We ran RPBE on r2SCAN geometries on solute Cr atoms in AlSc in Pm3̄m, #221 (Δμ_i ≤ 0 and vacancy E_f ≥ 0 as the only bounds on the rich limits, no limits from other compounds) (remark: the same calculation in r2SCAN missed its lab check; this route is in doubt) and found that its activation energy for Sc-vacancy-mediated diffusion at equilibrium under Sc-rich conditions, referenced to the most stable site is 3.44 eV, its equilibrium E_a for Al-vacancy-assisted diffusion from the ground-state site, Sc-rich is 2.88 eV, its equilibrium E_a for Sc-vacancy-assisted diffusion from the ground-state site, Al-rich is 1.49 eV and its activation energy for Al-vacancy-mediated diffusion at equilibrium under Al-rich conditions, referenced to the most stable site is 4.39 eV.